Calculated properties

Crystal; Space group; Case; Functional; Remark; Result; experimental value
InGa3As2Sb2; P3m1; (11-20) surface, 4.3 Å film; PET-MAD-S 1.6 (machine-learned potential); -; surface energy σ 0.38 J/m2; -
ordered Sn0.25Ge0.375Si0.375; P1, No. 1; neutral Ge_Sn center (next to 2 Ge, 1 Si and 1 Sn), 32-atom cell, from the pure elements; PBE; doubtful: it includes the strain energy of another functional's geometry; defect formation energy -0.31 eV; -
SnPbO2; P4/nmm, No. 129; -; rev-vdW-DF2; -; "cell length a 3.928 Å; unit-cell parameter c 10.01 Å; mass density 7.696 g cm⁻³; nearest-neighbor distance averaged over all atoms 2.279 Å; average layer-to-layer distance 5.005 Å"; -
w-boron nitride; -; O_N center, 1 in 18; rSCAN; doubtful: it includes the strain energy of another functional's geometry; substitution energy E_sub 3.46 eV; -
CdCaF4; P4/mmm, No. 123; -; PBE; -; formation energy from the elements -3.05 eV atom⁻¹; -
β-cristobalite silicon(IV) oxide; I-42d, No. 122; (1 1 0)-oriented surface, 10.7 Å film; r²SCAN; doubtful: it includes the strain energy of another functional's geometry; surface energy σ 2.14 J/m2; SiO2 (phase not stated): mean surface energy = 0.2577 J/m² (powder, filler surface in air, sum of dispersion and polar components, gravimetric wetting measurement)
ordered NbAs0.5P0.5; Imm2, No. 44; (0 1 0)-oriented surface, 5.1 Å film; LDA; -; density of states N(E) averaged over approximately E_F ± 0.2 eV 0.942 states/eV per atom; -
Sr2H3NSe6; P-62m, No. 189; -; r²SCAN; -; atomic volume 22.0 Å³/atom; -
As2Se3 (diarsenic triselenide); -; neutral As_Se center (site 1 of 2) in a sheet, 30-atom cell; HSE06@PBE; -; "calculated widest band gap in the vicinity of the Fermi level 0.978 eV; calculated energy of the lowest unoccupied state relative to the highest occupied state 0.923 eV; total spin magnetic moment of the cell 1 Bohr magnetons; maximum local spin moment 0.219 Bohr magnetons"; -
quartz-type germanium(IV) oxide; -; (0001)-oriented surface, 9.5 Å film; HSE06@PBE; -; calculated band gap E_g 5.42 eV; bulk GeO2 (hexagonal, quartz type, P3121): band gap = 6.6 eV
Bi3SbSe2Te4; Cm; (010) surface, 6.4 Å film; PBEsol; -; calculated direct band gap 0.385 eV; -
BiSbSeTe2; C2/m, No. 12; -; PET-MAD-S 1.6+D3(BJ) (machine-learned potential); without LO-TO splitting; highest-frequency Γ mode without LO–TO splitting 174 cm-1; -
Ni3Ga2Sb2; C2/m; -; PBE; -; "cell length a 12.28 Å; unit-cell edge length b 3.826 Å; unit-cell parameter c 5.698 Å; mass density 7.676 g cm⁻³; nearest-neighbor distance averaged over all atoms 2.442 Å; β angle of the conventional unit cell 115.3 degrees"; -
BeLiAs; P4/nmm, No. 129; (1 0 0)-oriented surface, 7.5 Å film; PBE; doubtful: it includes the strain energy of another functional's geometry; surface energy σ 0.59 J/m2; -
ferroelectric orthorhombic zirconium(IV) oxide; -; (0 1 0)-oriented surface, 10.1 Å film; r²SCAN; -; ionization potential 7.33 eV; -
Pd2LiSb; Fm-3m, No. 225; -; PBE; -; "density of states N(E) averaged over approximately E_F ± 0.2 eV 0.419 states/eV per atom; average band velocity magnitude at E_F 7.773 10⁵ m/s"; -
AlTi6SiC4; P-6m2, No. 187; neutral H_i center, 48-atom cell, from the pure elements; PBEsol; -; defect formation energy -0.36 eV; -
C54-titanium disilicide; -; neutral V_Ti center, 36-atom cell; PBEsol; -; density of states N(E) averaged over approximately E_F ± 0.4 eV 0.415 states/eV per atom; -
ordered GaP0.4Sb0.6; Imm2, No. 44; -; PBEsol; -; formation energy from the elements -0.19 eV atom⁻¹; -
GaInO3; R-3, No. 148; (0001)-oriented surface, 9.4 Å film; PBE+D3; doubtful: it includes the strain energy of another functional's geometry; surface energy σ 1.52 J/m2; -
Co7Zr4Si6; Im-3m, No. 229; Sn_Si center, 16.7% Sn; r²SCAN; -; density of states N(E) averaged over approximately E_F ± 0.4 eV 0.364 states/eV per atom; -
ordered Cs0.5Rb0.5Cl0.5I0.5; R3m, No. 160; (11-20)-oriented surface, 7.7 Å film; PBE; -; "nearest-neighbor distance averaged over all atoms 3.422 Å; z_max − z_min of the slab's atomic positions 5.567 Å; closest atom–atom distance 3.249 Å"; -
cryolite-type ScNa3Cl6; -; (0 1 0)-oriented surface, 14.4 Å film; r²SCAN; doubtful: it includes the strain energy of another functional's geometry; surface energy σ 0.33 J/m2; -
FeMnB2; -; (100) thin film, about 7 Å thick (on the ordered crystal's own axes), with V for the outermost Fe; PBE; -; vacuum work function 4.33 eV; -